First-principles data

DFT-r2SCAN gives CsIF [I4/mmm] a net magnetization of 0.00 Bohr magnetons per atom.